Calculated properties

At the vdW-DF3-opt1 level, orthorhombic barium silicide (remark: doubtful: it includes the strain energy of another functional's geometry) shows a formation energy per atom of -0.40 eV per atom. Measurements on it find a formation enthalpy of -36.6 kcal/mol (298 K).